Simulation summary

formula  space group  method  remark  electron effective mass [m_e]
C10H8I2N2Pd  C2/c, #15  HISS+SOC  doubtful  2.79
Mg2CuAlSe4  I-42m, #121  HSE  -  0.18
Pb4CaTe5  R-3m, #166  r²SCAN  -  0.20
InGa4AlN6  P3  MVS  -  0.20